Calculations on Fe8CuBa7As16O44 in Pm, no. 6 (element: Cu) with r²SCAN+U yield a main component V_zz of the copper EFG tensor of -5.48 10²¹ V/m², an EFG asymmetry parameter η at Cu of 0.31, a ⁶³Cu quadrupole coupling constant of 29.14 MHz and a zero-field ⁶³Cu NQR line frequency of 14.8 MHz.